{"compound": "Sr2Ca2PBiO", "space_group": "I4mm", "method": "SevenNet-0+D3(BJ) (machine-learned potential)", "formation enthalpy [eV/atom]": -1.67}